First-principles data

crystal & space group & case & experiment & method & result \\
\hline
SSbY & P4/nmm & - & - & PBEsol & density 5.833 g/cm³; mean distance to the nearest neighbour 2.762 Å; lattice constant a 4.030 Å; lattice constant c 8.510 Å; mean distance from the Sb site to its 2 nearest neighbours 2.849 Å \\
CaFeP$_{2}$Rh & I$\bar{4}$m2 & - & - & PBEsol & density 5.933 g/cm³; mean distance to the nearest neighbour 2.429 Å; lattice constant a 3.885 Å; lattice constant c 9.670 Å; mean distance from the Fe site to its 4 nearest neighbours 2.285 Å \\
As$_{2}$Be$_{2}$Ge$_{2}$PSb & P1 & P1 ordering, 58% unlike pairs & - & r2SCAN & density 4.714 g/cm³; mean distance to the nearest neighbour 2.277 Å; lattice constant a 6.685 Å; lattice constant b 6.692 Å; lattice constant c 7.757 Å \\
TiVNbN3 & P3m1 & - & - & PBEsol & density 6.851 g/cm³; mean distance to the nearest neighbour 2.096 Å; lattice constant a 2.974 Å; lattice constant c 7.394 Å; mean distance from the Nb site to its 6 nearest neighbours 2.177 Å \\
cubic ferroferric oxide & - & uniaxially strained by +1% along [110] & unstrained Fe3O4 (inverse spinel, Fd-3m): density 5.197 g/cm³ & r2SCAN & density 5.261 g/cm³; mean distance to the nearest neighbour 1.926 Å; shortest distance from Fe to its first shell of neighbours 1.875 Å; longest distance from Fe to its first shell of neighbours 2.076 Å; mean transverse strain -0.301 % \\
Fe$_{2}$La$_{2}$O$_{3}$S$_{2}$ & I4/mmm & opposite spins on successive (101) layers & - & PBEsol & density 6.100 g/cm³; mean distance to the nearest neighbour 2.261 Å \\
silver(I) oxide & P4$_{2}$/mnm & - & Ag2O (Pn-3m): density 7.1 g/cm³ (293 to 298 K) & r2SCAN & density 8.128 g/cm³; mean distance to the nearest neighbour 2.185 Å; lattice constant a 5.575 Å; lattice constant c 3.047 Å; mean distance from the Ag site to its 3 nearest neighbours 2.279 Å \\
MgAg2GeSe4 & P1 & - & - & r2SCAN & density 5.047 g/cm³; mean distance to the nearest neighbour 2.462 Å; lattice constant a 7.217 Å; lattice constant b 7.253 Å; lattice constant c 8.374 Å \\
FeO$_{6}$PbTe & P$\bar{3}$1c & - & - & r2SCAN & density 6.696 g/cm³; mean distance to the nearest neighbour 1.966 Å; lattice constant a 5.081 Å; lattice constant c 10.80 Å \\
B$_{2}$Co$_{3}$Ta & P6/mmm & - & - & r2SCAN & density 10.88 g/cm³; mean distance to the nearest neighbour 2.137 Å; lattice constant a 4.773 Å; lattice constant c 2.936 Å; mean distance from the Ta site to its 20 nearest neighbours 2.801 Å \\
Sn$_{2}$Y & P6/mmm & - & - & r2SCAN & density 6.721 g/cm³; mean distance to the nearest neighbour 3.147 Å; lattice constant a 5.247 Å; lattice constant c 3.382 Å; mean distance from the Sn site to its 3 nearest neighbours 3.029 Å \\
Fe$_{2}$NS$_{3}$ & C2/m & C2/m ordering, 0% unlike pairs & - & r2SCAN & density 4.712 g/cm³; mean distance to the nearest neighbour 2.005 Å; lattice constant a 8.973 Å; lattice constant b 6.632 Å; lattice constant c 6.884 Å; β of the conventional cell 130.2 ° \\
Al$_{6}$CoTiW & P2 & - & - & r2SCAN & density 5.660 g/cm³; mean distance to the nearest neighbour 2.558 Å; lattice constant a 4.754 Å; lattice constant b 6.700 Å; lattice constant c 4.799 Å; β of the conventional cell 119.7 ° \\
O$_{5}$Sr$_{2}$V$_{2}$ & Pmmm & - & - & PBEsol & density 5.357 g/cm³; mean distance to the nearest neighbour 2.048 Å; lattice constant a 3.767 Å; lattice constant b 3.830 Å; lattice constant c 7.672 Å; mean distance from the V site to its first shell of neighbours 1.910 Å \\
La$_{8}$S$_{3}$Sb$_{2}$Sc$_{2}$Se & C2/m & - & - & r2SCAN & density 5.604 g/cm³; mean distance to the nearest neighbour 3.028 Å; lattice constant a 13.73 Å; lattice constant b 8.456 Å; lattice constant c 9.278 Å; β of the conventional cell 117.0 ° \\
Cu$_{3}$Pd$_{4}$Pt & Pmmm & - & - & r2SCAN & density 12.22 g/cm³; mean distance to the nearest neighbour 2.647 Å; lattice constant a 3.714 Å; lattice constant b 3.883 Å; lattice constant c 7.648 Å; mean distance from the Pd site to its 12 nearest neighbours 2.693 Å \\
Al$_{6}$CrHf & P4/mmm & - & - & PBEsol & density 5.236 g/cm³; mean distance to the nearest neighbour 2.721 Å; lattice constant a 3.848 Å; lattice constant c 8.402 Å; mean distance from the Hf site to its 12 nearest neighbours 2.866 Å \\
BaIr & Pnma & - & - & r2SCAN & density 8.923 g/cm³; mean distance to the nearest neighbour 2.799 Å; lattice constant a 9.036 Å; lattice constant b 4.621 Å; lattice constant c 5.875 Å; shortest distance from Ir to another atom 2.421 Å \\
Mg$_{5}$SSe$_{4}$SnTe & Cm & - & - & PBEsol & density 4.532 g/cm³; mean distance to the nearest neighbour 2.701 Å; lattice constant a 17.19 Å; lattice constant b 3.950 Å; lattice constant c 7.939 Å; β of the conventional cell 103.3 ° \\
C$_{8}$Si$_{5}$V$_{3}$ & P3m1 & - & - & r2SCAN & density 3.713 g/cm³; mean distance to the nearest neighbour 1.900 Å; lattice constant a 3.109 Å; lattice constant c 20.80 Å; mean distance from the V site to its 4 nearest neighbours 1.967 Å \\
Ga$_{2}$HgSSe$_{3}$ & P1 & - & - & HSE06 & density 5.665 g/cm³; mean distance to the nearest neighbour 2.392 Å; lattice constant a 5.745 Å; lattice constant b 5.787 Å; lattice constant c 6.713 Å; mean distance from the Hg site to its 4 nearest neighbours 2.644 Å \\
HfInRhRu & P4/nmm & - & - & r2SCAN & density 12.50 g/cm³; mean distance to the nearest neighbour 2.767 Å \\
TaWMo4CuIr & Pmm2 & - & - & r2SCAN & density 13.59 g/cm³; mean distance to the nearest neighbour 2.541 Å; lattice constant a 4.931 Å; lattice constant b 4.951 Å; lattice constant c 5.026 Å; mean distance from the Cu site to its 12 nearest neighbours 2.775 Å \\
NbMoSi2C4 & P3m1 & P3m1 order with 10% unlike pairs & - & r2SCAN & density 5.111 g/cm³; mean distance to the nearest neighbour 1.947 Å; lattice constant a 3.170 Å; lattice constant c 21.88 Å \\